Simulation summary

At the r2SCAN ΔSCF level, amorphous In-Zn-O with In:Zn = 2:1 (pristine) (remark: such values missed their lab check; a learned potential made the glass) shows a sample-averaged shift (8 quenched samples) in the mean O 1s minus In 3d binding-energy difference, referenced to crystalline In2O3 of -0.12 eV, a change in the average core-level binding-energy difference O 1s minus In 3d from crystalline In2O3, minimum among 8 quenched samples of -0.18 eV, a Δ(mean ΔBE O 1s − In 3d) vs crystalline In2O3, highest among 8 quenched samples of -0.05 eV, a 1σ of Δ⟨EB(O 1s) − EB(In 3d)⟩ over 8 quenched samples of 0.04 eV, a sample-averaged shift (8 quenched samples) in the mean O 1s minus Zn 2p binding-energy difference, referenced to crystalline ZnO of -0.53 eV and a change in the average core-level binding-energy difference O 1s minus Zn 2p from crystalline ZnO, minimum among 8 quenched samples of -0.63 eV.
According to LAK ΔSCF on r2SCAN geometries, amorphous indium gallium zinc oxide with an atomic ratio of In:Ga:Zn = 5:1:6 (pristine) (remark: such values missed their lab check; a learned potential made the glass) has a Δ(mean ΔBE O 1s − In 3d) vs crystalline In2O3, highest among 7 quenched samples of -0.01 eV, a 1σ of Δ⟨EB(O 1s) − EB(In 3d)⟩ over 7 quenched samples of 0.03 eV, a sample-averaged shift (7 quenched samples) in the mean O 1s minus Zn 2p binding-energy difference, referenced to crystalline ZnO of -0.46 eV, a change in the average core-level binding-energy difference O 1s minus Zn 2p from crystalline ZnO, minimum among 7 quenched samples of -0.58 eV, a Δ(mean ΔBE O 1s − Zn 2p) vs crystalline ZnO, highest among 7 quenched samples of -0.36 eV and a 1σ of Δ⟨EB(O 1s) − EB(Zn 2p)⟩ over 7 quenched samples of 0.08 eV.
At the LAK ΔSCF on r2SCAN geometries level, amorphous InGaZnO4 (cooled at 3 K/ps) (defect-free, quenched sample 6) (remark: such values missed their lab check; a learned potential made the glass) shows a shift in the average binding-energy separation (O 1s minus In 3d) with respect to crystalline In2O3 of 0.14 eV, a change in the average O 1s − Ga 2p binding energy difference relative to crystalline β-Ga2O3 of -0.27 eV and a shift in the average binding-energy separation (O 1s minus Zn 2p) with respect to crystalline ZnO of -0.33 eV.
According to HSE06 ΔSCF on r2SCAN geometries, amorphous In-Zn-O with In:Zn = 1:5 (pristine, quenched model 6) (remark: such values missed their lab check; a learned potential made the glass) has a shift in the average binding-energy separation (O 1s minus In 3d) with respect to crystalline In2O3 of 0.01 eV and a shift in the average binding-energy separation (O 1s minus Zn 2p) with respect to crystalline ZnO of -0.54 eV.